First-principles data

formula & symmetry & case & method & calculated band gap E$_g$ [eV] \\
\hline
InKS$_2$ (11$\bar{2}$0) & R$\bar{3}$m & 5.9 Å film & DFT (r2SCAN) & 2.16 \\